Simulation summary

a freestanding HfO2 thin film with (111) orientation and 5 cation layers derived from the R3 bulk structure (indexed on a 5.1 × 5.1 × 5.1 Å cell, with 1 × (OH⁻ added on the positive face and H⁺ added on the negative face) per 44 Å² cell, faces named by its polarization as cut) was studied in r2SCAN on r2SCAN+rVV10 geometries (remark: not checked against measurements; the film left that phase as it relaxed, and what it became depends on the search; rough, as the bare film leaves this phase), where its H2O adsorption energy per pair of charges placed on the faces, relative to the clean slab (negative if exothermic) equals -2.320 eV.
an unsupported 8-cation-layer (011) slab cleaved from ferroelectric o-ZrO2 (Pca21) (polar c axis, 38 Å² surface cell with 1 H2O adsorbed per face and 1 H⁺ moved from the P+ face to the P− face) was studied in one-shot HSE06 on r2SCAN+rVV10 orbitals and geometries (remark: not checked against measurements; rough, as the bare film leaves this phase), where its H2O adsorption energy per cell relative to the bare film (negative = favorable) equals -1.995 eV.
Within LDA on r2SCAN+rVV10 geometries, an unsupported 6-cation-layer (001) slab cleaved from ferroelectric o-Hf0.5Zr0.5O2 (Pca21) (polar axis along c, alternating Hf/Zr layers, uptake of 2 H2O per 26 Å² on each face, face polarity labels taken from the as-cut slab) (remark: the same calculation in r2SCAN+rVV10 missed its lab check; the film left that phase as it relaxed, and what it became depends on the search; rough, as the bare film leaves this phase) is found to have an energy of adsorption on the initially bare film, per H2O (negative when energetically favoured) of -2.166 eV.